Within ωB97M-V/SMD//B3LYP-D4, the aqueous reaction Si(OCH3)(OSiH3)3 + H3PO4 → Si(OCH3)(OSiH3)2(OP(O)(OH)2) + SiH3(OH) (undissociated molecules at 1 mol/L in pure water, no explicit solvent) (remark: checked against only a few measurements) is found to have a ΔG of reaction (25 °C) of 6.9 kJ mol⁻¹ and a ΔE_rxn (electronic) of 0.7 kJ mol⁻¹.
the solution-phase reaction HF + Si(OH)₃(SiF₃) → SiHF₃ + SiF(OH)₃ (solvent: water) (undissociated solutes at 1 mol L⁻¹ in pure water, no explicit solvent molecules) was studied in r²SCAN-D4/SMD//B3LYP-D4 (remark: checked against only a few measurements; the continuum hydrates HF too weakly), where its ΔG of reaction (25 °C) equals -170.5 kJ mol⁻¹.
Within DLPNO-CCSD(T)/CBS//B3LYP-D4 plus ωB97M-V/SMD solvation, the aqueous reaction H14F2Si10 (SMILES F[Si]1(F)[SiH]2[SiH2][SiH]3[SiH2][SiH]([SiH2]2)[SiH2][SiH]1[SiH2]3) + S(O)2(OH)(OOH) → H14F2OSi10 (SMILES F[Si]1(F)O[SiH]2[SiH2][SiH]3[SiH2][SiH]([SiH2]2)[SiH2][SiH]1[SiH2]3) + H2SO4 (undissociated solutes at 1 mol L⁻¹ in pure water, no explicit solvent molecules) (remark: checked against only a few measurements) is found to have a ΔG of reaction (25 °C) of -546.1 kJ mol⁻¹.
the aqueous reaction H2O2 + SiF2(OH)(GeH3) → H2O + SiF2(OH)(OGeH3) (undissociated molecules at 1 mol/L in pure water, no explicit solvent) was studied in LC-ωPBE-D3(BJ)/SMD//B3LYP-D4 (remark: checked against only a few measurements), where its ΔG of reaction (25 °C) equals -465.0 kJ mol⁻¹.
Within r²SCAN-D4/SMD//B3LYP-D4, the aqueous reaction HF + Ge(OH)(GeH3)2(OGeH3) → GeH3(OH) + GeF(OH)(GeH3)2 (undissociated molecules at 1 mol/L in pure water, no explicit solvent) (remark: checked against only a few measurements; the continuum hydrates HF too weakly) is found to have a ΔG of reaction (25 °C) of -39.5 kJ mol⁻¹.
Within r²SCAN-D4/SMD//B3LYP-D4, the aqueous reaction H3PO4 + C6H10O3Si2 (SMILES O[Si](O)(O[SiH3])c1ccccc1) → C6H9O6PSi (SMILES O=P(O)(O)O[Si](O)(O)c1ccccc1) + SiH3(OH) (undissociated solutes at 1 mol L⁻¹ in pure water, no explicit solvent molecules) (remark: checked against only a few measurements) is found to have a ΔG of reaction (25 °C) of 8.9 kJ mol⁻¹.
the solution-phase reaction H₂O + Hf(OH)₃(NHHfF₃) → Hf(OH)₃(NH₂) + HfF₃(OH) (solvent: water) (undissociated solutes at 1 mol L⁻¹ in pure water, no explicit solvent molecules) was studied in LC-ωPBE-D3(BJ)/SMD//B3LYP-D4 (remark: checked against only a few measurements), where its ΔG of reaction (25 °C) equals -59.4 kJ mol⁻¹.
Within PBE0-D3(BJ)/SMD//B3LYP-D4, the solution-phase reaction S(O)₂(OH)(OOH) + Si(SiH₃)₄ → H₂SO₄ + Si(SiH₃)₃(OSiH₃) (solvent: water) (undissociated solutes at 1 mol L⁻¹ in pure water, no explicit solvent molecules) (remark: checked against only a few measurements) is found to have a ΔG of reaction (25 °C) of -460.7 kJ mol⁻¹.
the solution-phase reaction S(O)₂(OH)(OOH) + SiH(OH)₂(GeH₃) → H₂SO₄ + SiH(OH)₂(OGeH₃) (solvent: water) (undissociated solutes at 1 mol L⁻¹ in pure water, no explicit solvent molecules) was studied in r²SCAN-D4/SMD//B3LYP-D4 (remark: checked against only a few measurements), where its ΔG of reaction (25 °C) equals -480.7 kJ mol⁻¹.
the aqueous reaction H2O + C6H10O3Si2 (SMILES O[Si](O)(O[SiH3])c1ccccc1) → SiH3(OH) + C6H8O3Si (SMILES O[Si](O)(O)c1ccccc1) (undissociated solutes at 1 mol L⁻¹ in pure water, no explicit solvent molecules) was studied in ωB97M-V/C-PCM//B3LYP-D4 (remark: checked against only a few measurements), where its ΔG of reaction (25 °C) equals 5.8 kJ mol⁻¹.
Within ωB97M-V/C-PCM//B3LYP-D4, the solution-phase reaction NH₂OH + GeH(OH)(GeH₃)₂ → GeH(OH)(GeH₃)(ONH₂) + GeH₄ (solvent: water) (undissociated solutes at 1 mol L⁻¹ in pure water, no explicit solvent molecules) (remark: checked against only a few measurements) is found to have a ΔG of reaction (25 °C) of -9.8 kJ mol⁻¹.
Within LC-ωPBE-D3(BJ)/SMD//B3LYP-D4, the solution-phase reaction HOCl + SiH(GeH₃)₃ → HCl + SiH(GeH₃)₂(OGeH₃) (solvent: water) (undissociated solutes at 1 mol L⁻¹ in pure water, no explicit solvent molecules) (remark: checked against only a few measurements) is found to have a ΔG of reaction (25 °C) of -321.0 kJ mol⁻¹.
Within r²SCAN-D4/SMD//B3LYP-D4, the aqueous reaction H3PO4 + Ge(OH)(SiH3)3 → H2O + P(O)(OH)2(OGe(SiH3)3) (undissociated molecules at 1 mol/L in pure water, no explicit solvent) (remark: checked against only a few measurements) is found to have a ΔG of reaction (25 °C) of -12.1 kJ mol⁻¹.
the solution-phase reaction HF + SiF₃(AsH₂) → SiF₄ + AsH₃ (solvent: water) (undissociated solutes at 1 mol L⁻¹ in pure water, no explicit solvent molecules) was studied in PBE0-D3(BJ)/SMD//B3LYP-D4 (remark: checked against only a few measurements; the continuum hydrates HF too weakly), where its ΔG of reaction (25 °C) equals -80.8 kJ mol⁻¹.
the solution-phase reaction H₂O + GeF₂(OH)(SiH₃) → GeF₂(OH)₂ + SiH₄ (solvent: water) (undissociated solutes at 1 mol L⁻¹ in pure water, no explicit solvent molecules) was studied in PBE0-D3(BJ)/SMD//B3LYP-D4 (remark: checked against only a few measurements), where its ΔG of reaction (25 °C) equals 1.4 kJ mol⁻¹.
Within r²SCAN-D4/SMD//B3LYP-D4, the solution-phase reaction SiF₂(CH₃)(OSiH₃) + HF → SiF₃(CH₃) + SiH₃(OH) (solvent: water) (undissociated solutes at 1 mol L⁻¹ in pure water, no explicit solvent molecules) (remark: checked against only a few measurements; the continuum hydrates HF too weakly) is found to have a ΔG of reaction (25 °C) of -25.9 kJ mol⁻¹.
Within PBE0-D3(BJ)/SMD//B3LYP-D4, the solution-phase reaction NH₂OH + SiH₂(OH)(PH₂) → SiH₂(OH)(ONH₂) + PH₃ (solvent: water) (undissociated solutes at 1 mol L⁻¹ in pure water, no explicit solvent molecules) (remark: checked against only a few measurements) is found to have a ΔG of reaction (25 °C) of -60.1 kJ mol⁻¹.
Within PBE0-D3(BJ)/SMD//B3LYP-D4, the solution-phase reaction HF + GeH(GeH₃)(SiH₃)₂ → GeF(GeH₃)(SiH₃)₂ + H₂ (solvent: water) (undissociated solutes at 1 mol L⁻¹ in pure water, no explicit solvent molecules) (remark: checked against only a few measurements; the continuum hydrates HF too weakly) is found to have a ΔG of reaction (25 °C) of -9.7 kJ mol⁻¹.
Within DLPNO-CCSD(T)/CBS//B3LYP-D4 plus ωB97M-V/SMD solvation, the aqueous reaction HF + [Si(O)(OSiH3)3]⁻ → SiH3(OH) + [Si(O)F(OSiH3)2]⁻ (undissociated molecules at 1 mol/L in pure water, no explicit solvent) (remark: checked against only a few measurements; the continuum hydrates HF too weakly; continuum solvation is poor at so high a charge) is found to have a ΔG of reaction (25 °C) of -36.3 kJ mol⁻¹.
Within DLPNO-CCSD(T)/CBS//B3LYP-D4 plus ωB97M-V/SMD solvation, the aqueous reaction H2O + SiF3(OAl(OH)2(H2O)) → SiF3(OH) + Al(OH)3(H2O) (undissociated molecules at 1 mol/L in pure water, no explicit solvent) (remark: checked against only a few measurements) is found to have a ΔG of reaction (25 °C) of 28.9 kJ mol⁻¹.
the reaction of ZrF₃(OSi(OH)₃) with H₂O₂ in water to yield ZrF₃(OOH) and Si(OH)₄ (undissociated solutes at 1 mol L⁻¹ in pure water, no explicit solvent molecules) was studied in ωB97M-V/SMD//B3LYP-D4 (remark: checked against only a few measurements), where its ΔG of reaction (25 °C) equals 1.5 kJ mol⁻¹ and its ΔE_rxn (electronic) equals 10.5 kJ mol⁻¹.
the reaction of Si(OH)₃(OSc(OH)₂(H₂O)) with H₂O in water to yield Si(OH)₄ and Sc(OH)₃(H₂O) (undissociated solutes at 1 mol L⁻¹ in pure water, no explicit solvent molecules) was studied in LC-ωPBE-D3(BJ)/SMD//B3LYP-D4 (remark: checked against only a few measurements), where its ΔG of reaction (25 °C) equals 20.1 kJ mol⁻¹.
Within ωB97M-V/C-PCM//B3LYP-D4, the reaction between H₃PO₄ and Y(OH)₂(OHf(OH)₃)(H₂O) forming P(O)(OH)₂(OHf(OH)₃) and Y(OH)₃(H₂O) in aqueous solution (undissociated solutes at 1 mol L⁻¹ in pure water, no explicit solvent molecules) (remark: checked against only a few measurements) is found to have a ΔG of reaction (25 °C) of 4.9 kJ mol⁻¹.
Within ωB97M-V/C-PCM//B3LYP-D4, the reaction between H₃PO₄ and Al(NH₂)₂(NH₃)(NHAl(NH₂)₂(NH₃)) forming P(O)(OH)₂(OAl(NH₂)₂(NH₃)) and Al(NH₂)₃(NH₃) in aqueous solution (undissociated solutes at 1 mol L⁻¹ in pure water, no explicit solvent molecules) (remark: checked against only a few measurements) is found to have a ΔG of reaction (25 °C) of -138.7 kJ mol⁻¹.